Simulation summary

Crystal	Symmetry	Theory	Be–O nearest-neighbor distance [Å]	U–O nearest-neighbor distance [Å]	Ba–O nearest-neighbor distance [Å]
Ba$_{2}$Be$_{2}$UO$_{6}$	R-3m, no. 166	r2SCAN+U	1.54	2.25	2.89